DFT results

wurtzite GaN in P63mc, (F(N) + V(Ga)) complex, charge +1, spin 1, about Cs symmetry, nucleus: Ga with 4 N at 1.88 to 1.99 Å, 3.29 Å from the atom with the most spin, mean of 2 alike by HSE06 (remark: the ground state is unsure; the isotropic part lacks core polarization) → isotropic hyperfine parameter a(⁶⁹Ga) -10.0 MHz, b(⁶⁹Ga) (axial hf term, A∥ = a + 2b) 0.26 MHz
a-InGaZnO4 model prepared by cooling at 3 K/ps, O atom (bonded to 1 In, 1 Ga and 1 Zn; 2.62 Å from the defect) at an O vacancy (charge +2; the missing O was bonded to 3 In; nearest metals In at 2.3 Å, In at 2.6 Å, In at 2.7 Å, Ga at 2.8 Å and Ga at 3.1 Å) by HSE06 on r2SCAN geometries (remark: such values missed their lab check; a learned potential made the glass) → ¹⁷O quadrupole coupling constant (C_Q) 4.81 MHz
N_O defect in a-In-Ga-Zn-O with a cation ratio of In:Ga:Zn = 1:3:2, average over sites by HSE06 (remark: a learned potential made the glass; not checked against measurements, and a related check on crystals missed; a single hole may be bound too weakly) → effective two-electron correlation energy (U_eff) 0.03 eV
CH3NC(CH3)NCH2 adsorbed on Ru(0001) by detailed balance with unit sticking on RPBE//rev-vdW-DF2 (remark: the same calculation in rev-vdW-DF2 missed its lab check on binding energies) → log10 k_des (s⁻¹) at 200 °C 1.0, log10 k_des (s⁻¹) at 300 °C 4.1, log10 k_des (s⁻¹) at 400 °C 6.3
Al-terminated L12 Al3Sc(100) under a thin melt-quenched Al2O3 layer, areal atomic density of layer 49 nm⁻², 2 samples averaged, 134 Å² periodic surface cell by r2SCAN (remark: not checked against measurements; a learned potential made the layer) → fraction of reflected electrons with conserved in-plane wavevector 0.27, interband reflection fraction for electrons 0.35
amorphous indium gallium zinc oxide with an atomic ratio of In:Ga:Zn = 5:1:6, O atom (of a hydroxyl; neighbours Zn at 2.03 Å (which has 6 O), In at 2.16 Å (5 O); H at 0.968 Å; 0.97 Å from the defect) at interstitial H (charge -1; as a hydroxyl; nearest metals Zn at 2.5 Å, In at 2.6 Å, In at 2.6 Å, Ga at 2.7 Å and Zn at 2.9 Å) by HSE06 on r2SCAN geometries (remark: such values missed their lab check; a learned potential made the glass; it may ionize in a larger cell; metals trap two of the electrons, and in HSE06 such forms are almost never as stable as charge +1) → ¹⁷O quadrupole coupling constant (C_Q) -6.71 MHz, EFG tensor asymmetry 0.44
gas-phase dissociation SnCl(NMe2)2 → SnCl(NMe2) + NMe2 by ωB97M-V//ωB97X-D3(BJ) (remark: not checked against measurements) → bond strength (BDE, 0 K) 0.64 eV
arsenic on the indium site near the Al2O3/InAs(001) interface (In-terminated InAs), 6.8 Å into the InAs from interface 1, the upper cation-terminated (001) face of InAs against Al2O3, at a site bonded to 4 As, Fermi level at the VBM of InAs, against grey As and tetragonal In by HSE06 (remark: one site in one model; a hybrid's energy for a metal is a doubtful reference; not checked against measurements) → ΔH_f (q = +2) 1.03 eV, ΔH_f (q = +1) 1.50 eV, ΔH_f (q = 0) 2.03 eV
H-terminated Si(001)-(2×1), reaction SiH3CH3(g) + H* → SiH2CH3* + H2(g) (exchange with a surface group; the two bonds swap partners) at a surface Ge atom next to Ge, 2.36 nm² supercell by transition-state theory on r2SCAN+rVV10 (remark: not checked against measurements) → lg(r/s⁻¹) per vacant site for reaction from the gas phase at 400 °C and 1 Torr -10.8, lg(r/s⁻¹) per vacant site for reaction from the gas phase at 600 °C and 1 Torr -7.5, lg(r/s⁻¹) per vacant site for reaction from the gas phase at 800 °C and 1 Torr -5.4, lg(r/s⁻¹) per vacant site for reaction from the gas phase at 1000 °C and 1 Torr -3.9, base-10 logarithm of the forward reaction rate constant (s⁻¹) from the adsorbed complex at 400 °C -2.3
wurtzite CdS in P63mc, interstitial Na by DD-RSH-CAM (remark: a lower state may be missing; this method missed its lab check) → maximum stable charge state 1 e, lowest stable charge state q 0.00 e
the aqueous equilibrium [Pd(OH)4(H2O)2] ⇌ [Pd(OH)5(H2O)]⁻ + H⁺ by LC-ωPBE-D3(BJ)/SMD//B3LYP-D4 with no outer waters and a literature proton hydration energy (remark: the same calculation in ωB97M-V/SMD missed its lab check; the method's mean absolute error on like measurements is 4.1 log units) → dissociation constant (pKa, 25 °C) 7.5
rhombohedral Ni3In2S2 in R-3m by r2SCAN → a-axis length of the hexagonal cell 5.375 Å, c (hexagonal axes) 13.504 Å
reaction CF3SF5(g) + e⁻ → SF5CF2⁻(g, weakly bound fragment complex) + F(g), parent molecule: trifluoromethylsulfur pentafluoride by ωB97M-V//ωB97X-D3(BJ) (remark: not checked against measurements) → 0 K thermochemical limit for the reaction 2.11 eV
[Hg(C2H8N2)(H2O)4]²⁺(aq), octahedral, singlet, ligand bound by 2 amine N; ligand, in any protonation state: ethylenediamine by B3LYP-D4/C-PCM with 12 explicit outer waters → average Hg–N(amine) bond length 2.354 Å, Hg–water bond distance (avg.) 2.514 Å, number of hydrogen bonds accepted from the solute by outer-shell water molecules 12, count of accepted hydrogen bonds from outer-sphere water 4
polar orthorhombic (Pca21) HfO2 with Sc on 6.25% of the cation sites and Ta on 6.25% of the cation sites, zero stress, one Hf28Sc2Ta2O64 special quasirandom structure (SQS) by PBEsol (remark: not checked against measurements) → Hill-averaged bulk modulus 216 GPa, G_VRH 112 GPa
Si(100)-(2×1):H with one H on each dimer atom, etch step (*Ge)(*Si)(*SiH)SiH + HCl(g) → (*Si)(*SiH)SiHCl + *GeH (HCl breaking the Si-Ge back bond; Ge in place of one of the site's Si neighbours), 1.18 nm² surface cell by ωB97M-V//r2SCAN+rVV10 with a CCSD(T) cluster correction (remark: not checked against measurements) → pre-reaction adsorption energy, negative for a bound state -0.18 eV, reaction energy ΔE_r from the isolated reactants to the product -0.01 eV
wurtzite AlN in P63mc, interstitial Ge, in the lowest form on its migration path by r2SCAN (remark: a rival form or path lies close; not checked against measurements) → P_min (q = 0), lowest principal value of the elastic dipole tensor P_ij (P > 0 for expansion) 26.4 eV, middle principal value of the elastic dipole tensor P_ij at q = 0 (positive = expands the crystal) 29.8 eV, P_1 in the 0 charge state (elastic dipole principal values ordered P_1 ≥ P_2 ≥ P_3, positive for dilatation of the crystal) 36.4 eV
baddeleyite-type HfO2, Ir(Hf) center, charge state -3 by r2SCAN (remark: such values missed their lab check) → initial-state O 1s core-level binding-energy shift relative to the perfect crystal (single atom 3.1 Å from the defect center, highest value among 3 inequivalent sites at that distance) -0.66 eV, initial-state O 1s BE shift vs. pristine bulk (one atom at 3.2 Å from the defect center, lower-valued of 2 distinct environments there) -1.35 eV, O 1s BE shift vs. defect-free bulk in the initial-state approximation (single atom 3.2 Å from the defect centre, higher-valued of 2 environments at this distance) -0.52 eV, initial-state chemical shift of the oxygen 1s binding energy for one atom 3.5 Å from the centre of the defect, referenced to the perfect lattice -0.54 eV, initial-state chemical shift of the oxygen 1s binding energy for one atom 4.0 Å from the centre of the defect, referenced to the perfect lattice -0.73 eV
dissociative electron attachment to gas-phase Si3Cl8 yielding SiCl3SiClSiCl3⁻ + Cl, parent molecule: octachlorotrisilane by PBE0-D3(BJ)//ωB97X-D3(BJ) (remark: not checked against measurements) → 0 K thermochemical limit for the reaction 1.00 eV
methyl-terminated OSG (SiCOH) with Me/Si = 1.0 (Si22C22O33H66 cell), one triplet O2 molecule by r2SCAN+rVV10 (remark: not checked against measurements; the glass is a bond-switching model; the search can miss sites where the gas takes an electron or reacts; in some cells a lower path may be missing, or what the saddle joins is unconfirmed, or the barrier is only a lower bound for its path, or the top is approximate, as no saddle converged, or the gas only turns or shifts at the saddle, or one of the path's saddles is unconfirmed, so the barrier may be too low) → median permeation barrier over 5 cells (highest point on the lowest-barrier path through the glass, relative to the free gas) 0.07 eV, ZPE-corrected permeation barrier (highest point on the lowest-barrier path through the glass, relative to the free gas, median of 5 cells) 0.09 eV, overall diffusion barrier along the optimal minimum-energy path (MEP) through the glass, referenced to the lowest-energy site (5-cell median) 0.32 eV, ZPVE-corrected diffusion energy barrier (top of the easiest percolation path through the glass, lowest-energy site taken as zero, median over 5 cells) 0.32 eV
Co interstitial in a-SiOCN with 11% H, total cell charge +1, mean over cells of the lowest-energy site by r2SCAN (remark: this method missed its lab check; the glass is a bond-switching model) → nearest-neighbour distance from Co 2.03 Å
the gas-phase dissociative ionization e⁻ + HfEt(NMe2)2 → Hf(NMe2)2⁺ + C2H5 + 2 e⁻ by ωB97M-V//ωB97X-D3(BJ) (remark: not checked against measurements) → 0 K thermochemical limit for the reaction 8.52 eV
gas-phase reaction S(OMe)2 → S(OMe) + OMe by PBE0-D3(BJ) → S-O bond distance to the departing ligand in the reactant complex 1.628 Å, total Wiberg-Mayer bond order to the leaving ligand 0.91, relaxed force constant of the breaking bond 409 N/m, q_Bader(leaving ligand) in the reactant -0.57 e, unrelaxed electronic dissociation energy 274 kJ mol⁻¹
unsupported 8-cation-layer Hf0.5Zr0.5O2 (100) slab cleaved from the tetragonal P42/nmc phase, Miller indices referred to a 3.6 × 3.6 × 5.2 Å cell, alternating Hf and Zr planes, 1 H2O adsorbed per 37 Å² cell on each surface by r2SCAN+rVV10 (remark: not checked against measurements; it may have no barrier to the lower form; sensitive to the arrangement of H; only metastable; the k-mesh can miss a band edge) → ionization energy (IE) on the side with the higher vacuum energy 7.63 eV, ionisation potential referenced to the lower of the two faces' vacuum levels 6.59 eV, electron affinity (E_vac − E_C), higher-E_vac face 3.20 eV, electron affinity of the surface with the lower vacuum level 2.15 eV, computed energy band gap (counting any surface states) 4.43 eV
ZrO2, tetragonal, S.G. P42/nmc, 25% of cation sites occupied by Ge, zero stress, one Zr24Ge8O64 special quasirandom structure (SQS) by r2SCAN+rVV10 (remark: not checked against measurements; the tetragonal cell is distorted, and is tetragonal only on average) → pseudocubic short-axis length 5.006 Å, intermediate axis length of the pseudocubic unit cell 5.039 Å, length of the longest pseudocubic cell edge 5.262 Å
amorphous InGaO_x (In/Ga = 3/1), In atom (bonded to 6 O; to 5 O without the defect; 2.81 Å from the defect) at interstitial H (charge +1; as a hydroxyl; nearest metals In at 2.6 Å, In at 2.7 Å, In at 2.8 Å, In at 2.9 Å and In at 3.0 Å) by r2SCAN (remark: not checked against measurements; a learned potential made the glass; includes a lasting rearrangement of the glass; without the cell's charged background, about 0.2 eV higher per unit of positive charge; with the core hole its sign may differ) → ΔE_B(In 1s, initial state) with respect to the pristine-film In average -0.13 eV, initial-state chemical shift of the In 1s XPS binding energy from the same atom's defect-free value -0.04 eV
bare Mo(110), band of the in-plane vibration of H bonded to three Mo (mixed with the up-and-down vibration of H bonded to three Mo; the lower in wavenumber of 2 such; one mode per cell) at the reacting site before the step Cl* + H* → HCl (earlier: HCl dissociates at a bond to H), 1.1 nm² cell by r2SCAN+rVV10 (remark: such values missed their lab check in r2SCAN+rVV10) → ν̃_harm 825 cm^-1, harmonic wavenumber after deuteration (H → D) 585 cm^-1
hydrogen-free a-SiOC containing 9 at.% carbon (Si42C10O64 cell), reaction Si-O + H2O → Si-OH + H-O of one molecule with one Si-O bond, average of 3 typical bonds by PBE0-D3(BJ) on r2SCAN+rVV10 geometries (remark: the same calculation in r2SCAN+rVV10 missed its lab check on reaction energies; the glass is a bond-switching model; at some sites the attacked bond doesn't fully break) → E(product) − E(empty glass) − E(free molecule) 0.47 eV
double Se vacancy on adjacent sites of the same plane in free-standing monolayer 1T-PtSe2 by HSE06 (remark: depends on the cell's size; a hybrid suits the metal reservoir poorly; not checked against measurements) → E_form of the neutral state, Se-rich limit (μ_Se = bulk Se) 4.24 eV, formation energy of the neutral defect under Pt-rich conditions 2.69 eV, formation energy of the neutral defect under Se-rich conditions 4.24 eV
Yb-substituted Pbca Hf0.5Zr0.5O2 (antipolar orthorhombic), Yb/(all cations) = 6.25%, compensating O vacancy site fraction = 1.56%, zero stress, one Hf15Zr15Yb2O63 special quasirandom structure (SQS) by r2SCAN+rVV10 (remark: not checked against measurements) → relative energy (polar Pca2_1 phase = 0) -13.4 meV per formula unit
GaAl7N8 in Cm, Fe on Al's site, an ordered alloy, on the 2a site with 4 N neighbours at a mean 1.90 Å by r2SCAN → Bader charge on Fe for defect charge state q = +2 1.57 e, Bader charge on Fe for defect charge state q = +1 1.55 e, Bader charge on Fe for defect charge state q = 0 1.53 e, Bader charge on Fe for defect charge state q = -1 1.17 e
aqueous conversion of [Ni(OH)3(H2O)3] (octahedral, doublet) to [Ni(OH)3(H2O)2] (square pyramidal, doublet), reaction balanced with liquid water by LC-ωPBE-D3(BJ)/SMD//B3LYP-D4 with no outer waters (remark: not checked against measurements) → ΔG°(25 °C) -3.9 kJ mol⁻¹